DFT results

* H_i near the o-Hf0.5Zr0.5O2(100)/a-SiO2 interface, 0.9 Å into the amorphous SiO2 from interface 1, bonded to 1 O at charge +1, bonded to 1 Si at charge -1: TASK (remark: one site in one model; the same calculation in HSE06 missed its lab check) ε(+1/-1) above the valence band of orthorhombic-phase Hf0.5Zr0.5O2 3.36 eV